Simulation summary

Compound, Case, Theory, Remark, Result
unsupported 8-cation-layer (101) slab cleaved from ferroelectric o-Hf₀.₅Zr₀.₅O₂ (Pca21), "polar along c, Hf and Zr ordered in alternate layers, after adsorption of 1 H₂O on each face of the 37 Å² cell", one-shot HSE06 on r2SCAN+rVV10 orbitals and geometries, the same calculation in r2SCAN+rVV10 missed its lab check; includes the effect of the field from its faces' net charge; it may have no barrier to the lower form; only metastable, E_ads per H₂O on the clean slab (negative if exothermic) -2.239 eV
vacuum-separated ZrO₂ (001) slab containing 4 cation planes and constructed from the tetragonal structure (space group P42/nmc), "indexing cell 3.6 Å × 3.6 Å × 5.2 Å, H₂O uptake of 2 per 26 Å² per side", LDA on r2SCAN+rVV10 geometries, "the same calculation in r2SCAN+rVV10 missed its lab check; the film left that phase as it relaxed, and what it became depends on the search", E_ads per H₂O on the clean slab (negative if exothermic) -1.878 eV
unsupported 8-cation-layer (011) slab cleaved from ferroelectric o-HfO₂ (Pca21), "1 O²⁻ relocated to the positive face from the negative face for every 74 Å², 1 by 2 surface cell, polar direction parallel to c", PBEsol on r2SCAN+rVV10 geometries, "not checked against measurements; rough, as the bare film leaves this phase", "reaction energy per pair of charges placed on the surfaces, relative to the clean slab (negative if favourable) 2.279 eV"